First-principles data

[DFT (r2SCAN)] M'-LuO₄Ta, +1% uniaxial strain parallel to [010]: maximum distance from Ta to its first-shell neighbors = 2.197 Å, avg. transverse strain ε_T = -0.172 %
[DFT (PBE)] M'-YTaO4 (space group P2/c), -2.4% biaxial strain in the (001) plane: maximum distance from Ta to its first-shell neighbors = 2.244 Å, strain perpendicular to the (001) plane = 1.662 %
[DFT (PBEsol)] Pb2BiTaO6 (space group Amm2), -0.5% biaxial strain in the (001) plane: maximum distance from Ta to its first-shell neighbors = 1.911 Å, strain perpendicular to the (001) plane = 0.895 %
[rev-vdW-DF2] NbSe₈TaW₂ (space group Pmm2), (010) in-plane biaxial strain of -0.8%: maximum distance from Ta to its first-shell neighbors = 2.586 Å, strain perpendicular to the (010) plane = 0.316 %
[DFT (r2SCAN)] C₂SiTa (space group Pm), -1.5% uniaxial strain parallel to [001]: maximum distance from Ta to its first-shell neighbors = 2.167 Å, avg. transverse strain ε_T = 0.496 %
[DFT (r2SCAN)] AsNbPTa (space group Imm2), (010) in-plane biaxial strain of -2.4%: maximum distance from Ta to its first-shell neighbors = 2.588 Å, strain perpendicular to the (010) plane = 2.242 %
[DFT (PBEsol)] Al₂ScTa (space group Pmn2₁), (001) in-plane biaxial strain of -1%: maximum distance from Ta to its first-shell neighbors = 2.975 Å, strain perpendicular to the (001) plane = 0.923 %
[DFT (r2SCAN)] N₃NbTa₂ (space group Imm2), (001) in-plane biaxial strain of -1.2%: maximum distance from Ta to its first-shell neighbors = 2.161 Å, strain perpendicular to the (001) plane = 0.837 %
[DFT (r2SCAN)] TiTa2NbC4 (space group P2/m), -0.75% biaxial strain in the (001) plane: maximum distance from Ta to its first-shell neighbors = 2.225 Å, strain perpendicular to the (001) plane = 0.488 %
[DFT (PBEsol)] NaO₈Ta₃ (space group Pmmn): maximum distance from Ta to its first-shell neighbors = 2.027 Å
[PBE+D3(BJ)] GaSe₄Ta (space group P2/m), -1.5% uniaxial strain parallel to [001]: maximum distance from Ta to its first-shell neighbors = 2.597 Å, avg. transverse strain ε_T = 0.393 %
[PBE+D3(BJ)] ReS₈Ta₂W (space group Pmm2): maximum distance from Ta to its first-shell neighbors = 2.452 Å